K3NaCu2P2 (Pm), Cs substituting for K (site 2 of 3), 1 in 12 | hybrid DFT (HSE06) | computed maximum bandgap in the neighbourhood of the Fermi energy 1.626 eV | computed E_gap (HOMO-LUMO) 1.626 eV
HgCs₄P₂ (R3̄m) | DFT (PBEsol) | volume 42.9 A^3/atom
(010)-oriented Al₃La₃Si surface (Imm2), 6.6 Å film | hybrid DFT (HSE06) (remark: doubtful: it includes the strain energy of another functional's geometry) | surface energy γ 1.18 J m-2
Fe3Ni5 (Cmmm), Cu substituting for Fe (next to 4 Fe and 8 Ni), 1 in 12 | r²SCAN+rVV10 (remark: doubtful: it includes the strain energy of another functional's geometry) | substitution energy 0.29 eV
La2Rh2Au (P4/mbm) | DFT (PBEsol) | computed bandgap energy 0.00 eV
CoCa₂C₂N₂ (C2/c), Cu-on-Co substitution, 1 in 4 | DFT (r2SCAN) | electronic density of states near the Fermi level (within about 0.4 eV) 0.210 states/eV per atom
Ga4Al4Te3Se5 (P3m1), neutral Se vacancy (site 3 of 5), 48-atom cell, from the pure elements | HSE06+D3(BJ) (remark: doubtful: it includes the strain energy of another functional's geometry) | E_form 4.37 eV
W2B (I4/mcm), Y substituting for W, 1 in 16 | vdW-DF-cx (remark: doubtful: it includes the strain energy of another functional's geometry) | substitution energy 1.78 eV
TiCuGe (P6₃mc), neutral Cu-on-Ge antisite defect, 36-atom cell | DFT (LDA) | electronic density of states near the Fermi level (within about 0.4 eV) 0.549 states/eV per atom
NiCoLa (P6̄m2), Zn-on-Co substitution, 1 in 8 | hybrid DFT (HSE06) | substitution energy -7.70 eV
(100)-oriented Zr₃MgN₄ surface (I4/mmm), 9.0 Å film | DFT (PBEsol) | electronic density of states near the Fermi level (within about 0.2 eV) 0.160 states/eV per atom
Ti₂CaO₄ (Cmcm) | PBEsol+DMFT | largest local d moment surviving at long times in the paramagnet 0.218 μB | maximum equal-time d-shell moment 1.335 μB
BiAu₃Ca₂ (P6/mmm), Mg-on-Ca substitution (next to 8 Au, 4 Bi and 2 Ca), 8.33% Mg | DFT (r2SCAN) (remark: doubtful) | electronic density of states near the Fermi level (within about 0.4 eV) 0.309 states/eV per atom
(110)-oriented Ga₄Co₅Mg surface (P4/mmm), 4.1 Å film | DFT (PBEsol) | computed bandgap energy 0.00 eV
(100)-oriented AgTaHf surface (P4/nmm), 13.5 Å film | MS-PBEl | work function φ 3.63 eV
(001)-oriented cobalt phosphoselenide surface (P2₁3), 11.0 Å film | DFT (r2SCAN) | surface energy γ 1.14 J m-2
(110)-oriented CuPt surface (Pmc2₁), 4.5 Å film | DFT (r2SCAN) | work function φ 5.35 eV
dinickel germanide (P6₃/mmc), Mo-on-Ge substitution, 8.33% Mo | DFT (LDA) | electronic density of states near the Fermi level (within about 0.4 eV) 0.624 states/eV per atom
AgCo (R3̄m), Ru-on-Co substitution, 1 in 16 | BEEF-vdW (remark: doubtful: it includes the strain energy of another functional's geometry) | substitution energy 0.15 eV
NiPdPt₂Fe₂Mn₄ (I4mm) | N12 | net spin moment 1.87 μB/atom
W₅Ti₂ (Fmmm) | DFT (r2SCAN) | lattice constant a 3.170 Å | unit-cell edge length b 4.509 Å | c-axis length 31.38 Å
vacancy-ordered double perovskite rubidium hexaiodotellurate(IV) (P4/mnc), neutral I monovacancy (5-fold site), 36-atom cell, from the pure elements | DFT (r2SCAN) | E_form 1.29 eV
Cr₃V₂ (I4/mmm) | optB88-vdW | electronic density of states near the Fermi level (within about 0.4 eV) 0.780 states/eV per atom
InMg₄Sr₂Ge₃ (P4̄m2), neutral Ge monovacancy (4-fold site), 30-atom cell | DFT (PBEsol) | electronic density of states near the Fermi level (within about 0.4 eV) 0.275 states/eV per atom